Simulation summary

* a free-standing (001) film of 3 cation layers cut from polar orthorhombic (Pca21) ZrO2, polar axis c, 1×2 cell, with 1 × (O²⁻ added on the positive face and O²⁻ taken off on the negative face) per 53 Å² cell: HSE06 on r2SCAN+rVV10 geometries (remark: not checked against measurements; it may have no barrier to the lower form; only metastable; the k-mesh can miss a band edge) electron affinity χ of the positively poled surface, referenced to the bulk conduction band minimum 3.64 eV, electron affinity from the bulk CBM at the negative polar surface 2.87 eV
* the reaction Rh(C2H4)2Cp(g) + 5/4 (CH3)3CNH2(g) → Rh(s) + 51/8 C2H4(g) + 5/4 HCN(g): ωB97M-V with measured sublimation enthalpies (remark: this method missed its lab check) ΔH_298K for the reaction 4.24 eV
* gaseous CoI3, name: cobalt triiodide: ωB97M-V//ωB97X-D3(BJ) energy of the optimised, rearranged cation relative to the vertically ionised molecule -0.71 eV
* corundum (Al2O3), vacancy–F complex (VO–FO), charge 0, spin 1/2, about C1 symmetry, nucleus: Al with 4 O at 1.84 to 1.97 Å and 1 F at 2.07 Å, 2.62 Å from the atom with the most spin: r2SCAN on HSE06 geometries (remark: the isotropic part lacks core polarization) a_iso(²⁷Al) 697 MHz, ²⁷Al anisotropic hyperfine constant b (A∥ = a + 2b) 25.3 MHz
* initially bare Si(100), with buckled dimers (p(2×2)), then modified (added F: 8.5 per nm²), recoil ejection of SiF2 from the surface, kick along the outward normal to the group SiF2 as a whole, which has 2 Si-Si bonds to the surface and whose Si lies 1.49 Å below the highest atom, 1.18 nm² cell at 0 K, one trajectory after a recoil of 5.12 eV: r2SCAN molecular dynamics (remark: may be off, as the trajectory didn't conserve energy well) surface-normal KE of SiF2 at 14.58 fs 4.23 eV, surface-normal KE of SiF2 at 29.42 fs 2.76 eV, surface-normal KE of SiF2 at 50.17 fs 1.18 eV, surface-normal KE of SiF2 at 262.66 fs 0.02 eV, surface-normal KE of SiF2 at 377.07 fs 0.11 eV, surface-normal KE of SiF2 at 465.34 fs 0.11 eV
* H/diamond(111) (one H on each outermost C), band of the symmetric Mo-O stretch of O bonded to Mo (one mode per cell) at the reacting site after the step C-H* + MoO2Cl2 → C-MoO2Cl* + HCl, 0.9 nm² surface cell: r2SCAN+rVV10 (remark: not checked against measurements; the product may have lower forms) surface-normal component of the infrared intensity per cell 17 km/mol
* hydroxylated monoclinic HfO2(001) surface (7.6 bridging OH/nm²), C atom (in C3H9Si; bonded to 3 H and Si; one of 3 alike) of the adsorbed product of the step O-H* + SiMe3(NMe2) → O-SiMe3* + HNMe2, surface coverage 0.95 nm⁻²: HSE06 ΔSCF on r2SCAN+rVV10 geometries (remark: not checked against measurements; the product may have lower forms) shift in carbon 1s binding energy from its value for C bonded to 3 H and one Si in N,N-dimethyltrimethylsilylamine vapour -0.70 eV
* single Ti atom on unsupported 1H-phase WS2 monolayer with one substitutional O at an upper-face S site, at the saddle point for penetration through the sheet: r2SCAN+rVV10 out-of-plane position relative to the sheet centre plane 0.64 angstrom, QTAIM charge of Ti 1.52 e, Ti magnetic moment (Hirshfeld) 0.00 μB, total magnetic moment 0 μB, nearest-neighbour Ti–O distance 1.85 angstrom, nearest-neighbour Ti–S distance 2.41 angstrom
* organosilicate glass (SiCOH) with one methyl group to three Si (modelled as Si30C10O55H30), one HCl molecule, at one cell's bottleneck, centred 1.31 Å from the nearest atom of the undisturbed glass, closest contact H to H 2.37 Å: PBE0-D3(BJ) on r2SCAN+rVV10 geometries (remark: not checked against measurements; the glass is a bond-switching model; what the saddle joins is unconfirmed; a lower path may be missing; the top is approximate, as no saddle converged) permeation barrier (highest point on the lowest-barrier path through the glass, relative to the free gas) 0.57 eV, bottleneck energy of the easiest diffusion path through the glass, relative to the most stable site 1.03 eV
* 4H-CSi, Fe on the Si site (FeSi), 4H polytype, hexagonal silicon site, q = -1, 5 unpaired spins, without phonon-carrier scattering, defect density 1e20 cm⁻³: PBEsol (partly with r2SCAN force constants) + T-matrix and Boltzmann transport (remark: the same calculation in r2SCAN missed its lab check on dopants that give free carriers; the defect's scattering is probably a little low; leaves out scattering by the defect's spin or reorientation) average inverse phonon lifetime due to defects at 2 THz 0.18 ns⁻¹, average inverse phonon lifetime due to defects at 3 THz 1.2 ns⁻¹, average inverse phonon lifetime due to defects at 4 THz 6.4 ns⁻¹, average inverse phonon lifetime due to defects at 6 THz 230 ns⁻¹, average inverse phonon lifetime due to defects at 8 THz 99 ns⁻¹, average inverse phonon lifetime due to defects at 12 THz 83 ns⁻¹
* HNMe2 adsorbed on fluorinated bixbyite In2O3(111), with 3.4 bridging F per nm², undissociated, 0.56 molecules/nm²: r2SCAN+rVV10 net atoms-in-molecules (Bader) charge on the adsorbate 0.14 e, ΔE_vac on adsorption -0.52 eV
* conversion of the ring species cyclo[CH2CH2CH2CHCH]* to cyclo[CH2CH2CHCHCH]* with release of H* onto Ni/Si-terminated NiSi(111): rev-vdW-DF2 (remark: this method missed its lab check) barrier height from the adsorbed reactant to the transition state 1.17 eV, transition-state level on the energy profile, with the gas-phase reactant as zero -0.57 eV
* the aqueous conversion of [Ti(C4H3O6)(OH)3(H2O)]²⁻ (distorted octahedral, singlet, ligand bound by 1 alcohol O and 1 carboxyl O, protonated at alcohol O) to [Ti(C4H3O6)(OH)3]²⁻ (octahedral, singlet, ligand bound by 1 alcohol O and 2 carboxyl O, protonated at alcohol O), balanced by liquid water; ligand, in any protonation state: L-tartrate: ωB97M-V/SMD//B3LYP-D4 with no outer waters (remark: not checked against measurements) ΔG°(25 °C) -15.5 kJ/mol
* Hf_In defect near the interface between amorphous HfO2 and the amorphous In3GaZn2O8 beneath it, at a depth of 3.1 Å in amorphous In3GaZn2O8 from interface 1: DFT (r2SCAN) (remark: one site in one model; shallow levels aren't counted) stable charge state across the a-In3GaZn2O8 band gap 1 e
* β-Si3N4(0001) with NH2 and NH coverages of 6.0 and 6.0 nm⁻², recoil ejection of NH2 from the surface, single 5.573 eV recoil event, entire NH2 fragment knocked perpendicularly away from the surface, initially held by 1 N–Si bond with its N atom 0.86 Å lower than the highest atom, lateral cell area 1.50 nm², 0 K: r2SCAN molecular dynamics maximum slab-atom displacement d_max as the NH2 clears the surface 0.29 angstrom
* chlorinated rutile TiO2(110), with 2.6 terminal Cl and 2.6 bridging Cl per nm², surface O atom (bonded to 3 Ti; 2.4 Å below the surface's top heavy atom; one of 12 alike): PBEsol ΔSCF on r2SCAN+rVV10 geometries (remark: its lab check passed, but had no case like this) vacuum-referenced O 1s core-level binding energy calibrated against one experimental peak 536.56 eV, O 1s chemical shift referenced to the substrate's own O 1s line 0.03 eV